Computed values

β-AlGaO3/β-(Al0.375Ga0.625)2O3 heterojunction, strained to β-(Al0.375Ga0.625)2O3 (010) by a dielectric-dependent hybrid with spin–orbit coupling (remark: this method failed a lab check: barrier for holes) → valence band offset ΔEv (positive if lower in β-(Al0.375Ga0.625)2O3) -0.0294 eV
ZrCuSiP in P4/nmm by r2SCAN → r2SCAN work of adhesion to Zn(0001) 1.20 J m⁻², interfacial energy with Zn(0001) (r2SCAN) 0.71 J m⁻², wetting ratio Wad/2γ with Zn(0001) (r²SCAN) 1.542
Fm-3m Ag(110) on Pn-3m Cu2O(110), fit 2 by r2SCAN+rVV10 (remark: this method failed a lab check: work of separation) → work of separation 1.75 J m⁻²
Fm-3m Pd(111) on P-3m1 HfS2(0001) by r2SCAN+rVV10 with HSE06 band edges (remark: this method failed a lab check: a barrier's change between two metals on one substrate) → n-type Schottky barrier height 0.424 eV, p-type Schottky barrier height 1.42 eV
ZrSi(010) [Cmcm] grown on CuAlO₂(01-12) [R-3m] by r2SCAN+rVV10 → shortest interatomic distance across the interface 1.78 angstrom, dipole potential step across the interface 0.187 eV
LaP(100) [Fm-3m] grown on ZnGa₂O₄(100) [Fd-3m] by r2SCAN+rVV10 → shortest interatomic distance across the interface 2.31 angstrom, dipole potential step across the interface -1.27 eV
NiB(010) [Cmcm] on SrBiO₃(010) [P2₁/c] by r2SCAN+rVV10 with HSE06 band edges (remark: this method failed a lab check: a barrier's change between two metals on one substrate) → n-type Schottky barrier height -0.0430 eV, p-type Schottky barrier height 1.13 eV
MgGa₂SnN₄ in Pmn2₁ by r2SCAN+rVV10 → bulk modulus B 165 GPa
NiCl₂(0001) [R-3m]/InGaO₃(0001) [P6₃/mmc] by r2SCAN+rVV10 with HSE06 band edges → valence band offset ΔEv (positive if lower in InGaO₃) -0.162 eV, conduction band offset ΔEc (positive if lower in InGaO₃) 0.775 eV
Zr₃AlN(001) [Cmcm] grown on PtP₂(110) [Pa-3] by r2SCAN+rVV10 (remark: this method failed a lab check: work of separation) → work of separation 3.48 J m⁻²
film of Sc on GaAs(100) by r2SCAN with HSE06 band edges (remark: this method failed a lab check: a barrier's change between two contacts on one III–V crystal; this method failed a lab check: a barrier's change between two nitrides or other such compounds on Si or Ge) → n-type Schottky barrier height -0.00828 eV, p-type Schottky barrier height 1.23 eV; vs lab value: Sc on GaAs: Schottky barrier for electrons = 0.71 eV (film, 1e+16 carriers per cm³, MOCVD-grown GaAs, metal deposited in UHV, I-V)
interface between Ir(111) and BaO-terminated BaTiO₃(001) by r2SCAN+rVV10 with HSE06 band edges → n-type Schottky barrier height 2.53 eV
P21/m HfTe3(001) on Fm-3m Rh(111) by r2SCAN+rVV10 → work of separation 1.79 J m⁻², shortest interatomic distance across the interface 2.57 angstrom, work function of HfTe₃ minus that of Rh -0.188 eV
YCu₅(10-10) [P6/mmm] grown on Sr₄P₂O(101) [I4/mmm] by r2SCAN+rVV10 (remark: this method failed a lab check: work of separation) → work of separation 1.40 J m⁻²
amorphous SiO₂/HfO₂ stack with an oxide layer whose cations are 75% lithium and 25% calcium by r2SCAN (remark: a learned potential made the glass) → ΔVT -0.872 V, additional thickness 1.22 angstrom, (E − E_crystalline oxide) per cation -0.686 eV
Sb(0001) on SiO2(110) (rutile structure) by r2SCAN+rVV10 (remark: this method failed a lab check: a work of adhesion's change between two substrates) → work of separation 0.290 J m⁻², adhesion work (no more than twice the surface energy of the metal) 0.295 J m⁻², wetting angle 91.1 deg